Within r2SCAN, the (100) surface of monoclinic MoIr4Cu3Al4 (C2) (12.2 Å thick film) is found to have a workfunction of 4.73 eV.

The (11-20) surface of V (Im-3m) (10.7 Å film) was studied in r2SCAN, where its workfunction equals 4.88 eV. Experiment gives V (Im-3m) a work function of 4.3 eV (bulk).

Within PBEsol, the (110) surface of cubic CaZn (Pm-3m) (20.4 Å thick film) is found to have a workfunction of 3.10 eV.

Within PBEsol, the (100) surface of tetragonal Pd2Zn5 (P4/mbm) (4.4 Å thick film) is found to have a workfunction of 4.21 eV.

Within PBEsol, the (001) surface of tetragonal Mo2Pd3 (I4/mmm) (9.9 Å thick film) is found to have a workfunction of 4.36 eV.

A film, in (100) orientation, of TiCoPtGa (ca. 10 Å thick, outermost gallium exchanged for aluminum) was studied in PBEsol, where its workfunction equals 4.36 eV.

The (10-10) surface of hexagonal Ti6ZnTe2 (P-62m) (12.2 Å thick film) was studied in HSE06, where its workfunction equals 3.63 eV.

Within HSE06, the (010) surface of orthorhombic Ti2Ru (Cmcm) (13.2 Å thick film) is found to have a workfunction of 4.29 eV.